First-principles data

Formula & Symmetry & Case & Method & Remark & Result \\
\hline
gaseous SbO2 & - & name: antimony dioxide & binary-encounter-Bethe (BEB) theory on G0W0 levels//ωB97X-D3(BJ) & this method missed its lab check & peak electron-impact total ionization cross section (TICS) 7.35 Å² \\
amorphous In-Zn oxide (In:Zn = 1:5) & - & Zn atom (bonded to 4 O; 2.54 Å from the defect) at an O vacancy holding two H (charge +2; as one H on metal and a hydroxyl; the missing O was bonded to 4 Zn; nearest metals Zn at 1.7 Å, Zn at 2.0 Å, Zn at 2.2 Å, Zn at 2.6 Å and In at 3.1 Å) & r2SCAN & not checked against measurements; a learned potential made the glass; includes a lasting rearrangement of the glass; without the cell's charged background, about 0.2 eV higher per unit of positive charge; with the core hole its sign may differ & Zn 1s binding energy shift in the initial-state approximation, relative to the Zn mean in the pristine film 0.01 eV; defect-induced initial-state shift in the Zn 1s binding energy of the same atom 0.10 eV \\
anatase TiO2(001) with a terminal hydroxyl coverage of 4.7 OH/nm² & - & reaction O-H* + O-Ti(NEtMe)3* → (O)2Ti(NEtMe)2* + HNEtMe (later ligand exchange; following O-H* + Ti(NEtMe)4 → O-Ti(NEtMe)3* + HNEtMe; the grafted Ti is bonded to one O of the surface), 1.28 nm² slab cell & rev-vdW-DF2//r²SCAN+rVV10 & r2SCAN+rVV10 missed its lab check on barriers; may be largely strain; the forward barrier counts from a state in which a bond has already changed; the starting surface has a lower form & E_a from an intermediate 0.15 eV; reverse activation energy from an intermediate 0.29 eV; ΔE‡_overall, largest rise from any state to a subsequent one, desorption step included 0.27 eV \\
WC & P-6m2 & N trapped at a vacancy of W & PBEsol on rescaled r²SCAN geometries & not checked against measurements & log10 of the vacancy-to-host-atom ratio at which half of the nitrogen is trapped at 100 °C -64.0; log10 of the vacancy-to-host-atom ratio at which half of the nitrogen is trapped at 400 °C -36.0; log10 of the vacancy-to-host-atom ratio at which half of the nitrogen is trapped at 800 °C -23.0 \\
S vacancy near the interface between amorphous SiO2 and monolayer MoS2, SiO2 on top & - & 1.5 Å into the monolayer MoS2 from interface 2, at a site bonded to 3 Mo, Fermi level at the VBM of monolayer MoS2, against orthorhombic S8 & r²SCAN+rVV10 & one site in one model; includes a wider rearrangement of the stack; not converged with the cell's size; the defect moves or rebonds away from this site; not checked against measurements & E_form(q = 0) 2.94 eV \\
monoclinic ZrO2(-111) hydroxylated to 4.5 bridged OH groups/nm² & - & surface O atom (bonded to 3 Zr, and to Si of the adsorbate; 0.6 Å below the adsorbate-free surface's top heavy atom) beside intact adsorbed Si(nPr)Cl3, adsorption density 0.75 nm⁻² & PBEsol ΔSCF on r²SCAN+rVV10 geometries & its lab check passed, but had no case like this; partly dissociated, with a bond stretched by over 18%; at best metastable, as a reacted form is lower; a bond of the surface opens & O 1s core-level binding energy (CLBE, from the surface's pre-adsorption vacuum level, aligned to one measured peak) 535.56 eV; O 1s relative binding energy (substrate line set to zero) 0.73 eV \\
In at the Σ7 (321)[-111] symmetric tilt grain boundary in fcc Cu & - & one solute atom per 0.96 nm² & r2SCAN & only its sign was checked against measurements & Rice-Wang change in work of separation per solute atom, solute at its most stable site on either fracture surface (negative if embrittling) -0.56 eV; ΔW_sep per unit area with the solute on its preferred fracture surface, at the most stable site -0.09 J/m² \\
wurtzite AlN & P63mc & B on Al's site next to Ca on Al's site, charge +1, spin 1, about C1 symmetry, nucleus: N with 3 Al at 1.90 to 1.92 Å and 1 Ca at 2.25 Å, 3.15 Å from the atom with the most spin & HSE06 & - & PAW-sphere p spin population of the atom 0.488 electrons \\
TiAl & P4/mmm & L10 structure, in uniaxial strain normal to (100), lateral lattice held & r2SCAN & run without spin, though a magnetic state lies lower at the highest stress & energy relative to the unstrained structure at 18% tensile strain 243.1 meV/atom \\
the gas-phase addition WO2Cl2 + HF → WO(OH)Cl2F & - & - & transition-state theory with Eckart tunneling on PW6B95-D3(BJ)//ωB97X-D3(BJ) & not checked against measurements; part of the path wasn't followed, so the barrier may be higher; may be far slower at low pressure & log10 of the high-pressure-limit rate constant (cm³ molecule⁻¹ s⁻¹) at 100 °C -17.5; log10 of the high-pressure-limit rate constant (cm³ molecule⁻¹ s⁻¹) at 200 °C -16.6; log10 of the high-pressure-limit rate constant (cm³ molecule⁻¹ s⁻¹) at 300 °C -16.0; log10 of the high-pressure-limit rate constant (cm³ molecule⁻¹ s⁻¹) at 400 °C -15.6 \\
initially bare GaN(10-10), after replacing 6.1 N per nm² by 3 F each & - & 0.99 nm² cell & rev-vdW-DF2//r²SCAN+rVV10 & a rebuilt layer, which a real surface needn't reach & vacuum-level shift ΔE_vac from the unmodified surface, with the slab-interior potential as reference 2.61 eV \\
F⁻-induced In–O bond scission in the In2O3 model cluster InCl2(H2O)-OIn(OH)2(H2O) in water & - & 3 added explicit waters, c(etchant) = 1 mol/L, via initial addition of the new group to the metal & B3LYP-D4/C-PCM & this method missed its lab check; the metal has fewer neighbors than in many solids, so may react far more easily than its film; the metal may hold too few waters; ωB97M-V's barriers on metals are below measured ones; forms with a further bridge, which can be much lower, were left out & G(top) − G(bottom) at 25 °C for the two points that set the ωB97M-V barrier 39.4 kJ mol⁻¹ \\
O3 adsorbed on the Ir(111) surface precovered with 2.9 × 10^14 CH2CHCH2/cm² & - & simulation cell of 1.03 nm² in the surface plane & rev-vdW-DF2 & an adsorbed state may be short-lived; it may split as it lands & net Bader charge of the adsorbate -0.94 e; adsorption-induced work function change 0.45 eV; maximum harmonic vibrational wavenumber of the adsorbate 756 1/cm \\
a bilayer of PtSSe (Se-Pt-S from the bottom) on GaS midway between AbbA BaC and AbbA CbA stacking & - & sites lettered from the bottom, anions in capitals, strained to a common lattice & rev-vdW-DF2 & not checked against measurements & electrostatic potential step Δφ across the slab (vacuum above minus below) -809.0 mV \\
amorphous InZnO_x (In/Zn = 1/3) & - & O atom (bonded to 1 In and 3 Zn; 2.41 Å from the defect) at interstitial H (charge -1; as H on metal; nearest metals Zn at 1.6 Å, Zn at 1.7 Å, In at 3.0 Å, Zn at 3.0 Å and In at 3.1 Å) & r2SCAN & such values missed their lab check; a learned potential made the glass; the structure isn't a minimum in HSE06; usually not the lowest form at this charge & oxygen-17 quadrupolar coupling C_Q -3.02 MHz; quadrupole asymmetry parameter η 0.57 \\
amorphous InZnO_x (In/Zn = 1/2) & - & Zn atom (bonded to 4 O; 3.68 Å from the defect) at an O vacancy holding two H (charge 0; as two H on metals; the missing O was bonded to 2 In and 1 Zn; nearest metals Zn at 1.8 Å, In at 1.9 Å, In at 2.4 Å, In at 3.1 Å and Zn at 3.6 Å) & HSE06 on r²SCAN geometries & such values missed their lab check; a learned potential made the glass & ⁶⁷Zn quadrupolar coupling constant C_Q 19.4 MHz \\
cluster of 6 Nb atoms on the bare RuAl(110) surface & - & lowest-energy structure found, unreacted with the surface & PBEsol & the same calculation in r2SCAN+rVV10 missed its lab check; the program warned about an electronic state & per-atom atomisation energy of the adsorbed cluster into gas-phase atoms, leaving the clean slab 7.25 eV \\
amorphous In-Ga-Zn-O (In:Ga:Zn = 1:3:6) & - & O atom (bonded to 2 In and 1 Zn at 1.91 to 2.08 Å), sample 8, generated by quenching, no defect introduced & r2SCAN & such values missed their lab check; a learned potential made the glass & oxygen-17 quadrupolar coupling C_Q 4.60 MHz; quadrupole asymmetry parameter η 0.08 \\
amorphous SiO2 slab carrying 4.1 F atoms per nm² of surface & - & etch step (*O)3SiF + HF(g) + HF(g) → (*O)2SiF2 + *OH + HF(g) (HF breaking the Si-O back bond, with a second HF as the proton's relay), at the silicon atom that originally has one 1.56 Å Si-F bond and 1.61, 1.62 and 1.64 Å Si-O bonds, losing the 1.64 Å bond, 1.45 nm² per cell & HSE06-D3(BJ)//r²SCAN+rVV10 & one edge is a state of the slab's back; one patch of a glass that a learned potential made; one site of one small amorphous model; the surface is metastable, as it has a lower form & theoretical electronic band gap of the thin slab prior to the step, with surface states included 7.63 eV; energy of the highest occupied state of the initial slab, referenced to vacuum -9.82 eV; lowest unoccupied level of the slab relative to the vacuum level before reaction -2.19 eV; theoretical band gap of the thin slab at the transition state, including surface states 7.61 eV; theoretical HOMO–LUMO gap of the thin slab after the step (including surface states, any gaseous product removed) 7.66 eV; highest occupied energy level of the slab relative to vacuum after the reaction step and removal of any gaseous product -9.89 eV \\
Al(CH3CH(CH2)CH3)I adsorbed on Al/Cu-terminated θ-CuAl2(101) & - & - & rev-vdW-DF2 & - & d_min(Al–Cu), adsorbate Al to surface Cu 2.37 Å; nearest-neighbor distance from adsorbate Al to surface Al 2.79 Å; d_min(I–Al), adsorbate I to surface Al 3.02 Å; Al–C bond length in the adsorbate 1.98 Å; length of the longest C-C bond within the adsorbed species 1.54 Å; Al–I bond length in the adsorbate 2.65 Å \\
a-Zn2SiO4 & - & reaction Zn-O + CH3OH → Zn-OCH3 + H-O of one molecule with one Zn-O bond, at one 1.94 Å bond picked for a low transition state, with the attacked Zn bonded to 4 O, and the leaving O to 1 Si and 2 Zn at angles of 91° and 164° to the bond, with the molecule beside it, before it reacts & r²SCAN+rVV10 & a learned potential made the glass; other bonds change too & Zn(attacked)–O(leaving) distance 2.01 Å; r(Zn_attacked–O_molecule) 2.52 Å; d(O_molecule–H_transferred) 0.99 Å; distance between the leaving O and the transferred H 2.79 Å \\
α-Al2O3 & - & Ta_Al defect, charge +1, spin 1/2, about C1 symmetry, nucleus: O with 3 Al at 1.84 to 2.01 Å and 1 Ta at 1.99 Å, 1.99 Å from the atom with the most spin & HSE06 & - & isotropic hyperfine interaction with the oxygen-17 nucleus -0.43 MHz; ¹⁷O anisotropic hfi parameter (A∥ − a)/2 -7.89 MHz; ¹⁷O NQCC 1.74 MHz; η 0.39; N↑ − N↓ in the atom's Voronoi cell 0.069 electrons; PAW-sphere p spin population of the atom 0.020 electrons \\
Sc-O bond breaking by H2O2(aq), without O-O scission, in Sc2O3 modeled as a Sc(OH)F(H2O)-OSc(OH)2(H2O) cluster & - & 3 added explicit waters, c(etchant) = 1 mol/L, via initial addition of the new group to the metal & LC-ωPBE-D3(BJ)/SMD//B3LYP-D4 & this method missed its lab check; in ωB97M-V/SMD it lies below a neighboring minimum, so is no barrier from that side; includes the metal's uptake of water; the metal may hold too few waters; forms with a further bridge, which can be much lower, were left out & ΔG‡(TS2, H transfer) measured from the separated reactants at 25 °C -79.8 kJ mol⁻¹ \\
gaseous AlH(OH) & - & name: hydrido(hydroxo)aluminium & binary-encounter-Bethe (BEB) theory on Hartree-Fock orbitals with an ωB97M-V threshold & this method missed its lab check & peak electron-impact total ionization cross section (TICS) 5.43 Å² \\
wurtzite BeO & P63mc & Pb on Be's site & G₀W₀@r²SCAN + r²SCAN relaxation energies & spin-orbit coupling matters here, and is left out; an unsure finite-size correction; the host's gap may be too narrow; not converged with the cell's size; not checked against measurements & transition level ε(2+/+) measured from the VBM 3.62 eV \\
Br-modified hydroxylated m-HfO2(-111) (2.3 terminal + 2.3 bridging OH/nm², 3.1 OH/nm² replaced by Br) & - & recoil ejection of Br from the surface, Br sitting 0.29 Å below the top atom, 2-fold coordinated to substrate Hf, one run after a 6.028 eV kick straight out along the normal, lateral cell area 1.31 nm², 0 K & r²SCAN molecular dynamics & - & outward normal displacement of Br at t = 131.8 fs 3.51 Å \\
gas-phase silylation transition structure for Ti(CH3CH(CH3)O)4 + Si2H6 → Ti(CH3CH(CH3)O)3(SiH3) + SiH3OCH(CH3)2 & - & along the singlet reaction coordinate & ωB97X-D3(BJ) & - & length of the forming Si–O bond 1.80 Å; Mayer bond index for the forming Si-O bond 0.67 \\
otherwise H-saturated Si(110) surface & - & band of the Si-H stretch of SiH bonded to three Si (2 modes per cell) at the reacting site after the step Ga(CH3)3(g) → Ga(CH3)2* + CH3* (at two bonded surface atoms (bare Si and bare Si)), lateral cell size 1.3 nm² & rev-vdW-DF2 & the product may have lower forms & average length of the bonds undergoing the stretching vibration 1.511 Å \\
lone Ni atom adsorbed on Mo(110) with both in-plane lattice constants expanded by 3% & - & - & transition-state theory on PBEsol with r²SCAN+rVV10's prefactor & not checked against measurements & hopping rate per path in the easiest direction at 25 °C 47000 s⁻¹; hopping rate per path in the easiest direction at 100 °C 1.5e+06 s⁻¹; hopping rate per path in the easiest direction at 250 °C 7.3e+07 s⁻¹; hopping rate per path in the easiest direction at 400 °C 6.3e+08 s⁻¹ \\
reaction Zr(cyclo[C(CH2)CHCHCHCH])(CH3O)(MeCp)(CH3)* → Zr(CH3O)(MeCp)(CH3)* + cyclo[C(CH2)CHCHCHCH]* on Al-terminated D023-ZrAl3(110) & - & - & harmonic transition-state theory on RPBE//rev-vdW-DF2 & the saddle is mainly another motion than the bond's breaking & log10(k_f/s⁻¹) at 200 °C -4.4; log10(k_f/s⁻¹) at 300 °C -1.4; log10(k_f/s⁻¹) at 400 °C 0.7; log10(k_rev/s⁻¹) at 300 °C, per site at unit coverages -5.6 \\
a single Ni adatom on Co(0001) under 3% of biaxial tension & - & - & transition-state theory on RPBE & not checked against measurements; only a scale, as the barrier is under 3 kT & hopping rate per path in the easiest direction at 400 °C 1.9e+11 s⁻¹ \\
amorphous InGaO_x (In/Ga = 1/1) & - & O atom (neighbours Ga at 1.93 Å (which has 5 O), In at 2.05 Å (5 O), In at 2.17 Å (6 O)), undefected host, quenched structure no. 7, broadening width 1 eV, energies corrected to reproduce the experimental peak in ZnO & r²SCAN with half a core hole & not checked against measurements; a learned potential made the glass & peak absorption cross section at the oxygen K edge (1st peak out of 4) 0.86 Mb; O K-edge XANES peak height (absolute cross section, 2nd of 4 peaks) 0.96 Mb; σ_peak (O K-edge XAS, peak 3 of 4) 0.97 Mb; absolute height of the 4th of 4 oxygen K-edge XAS peaks 0.37 Mb \\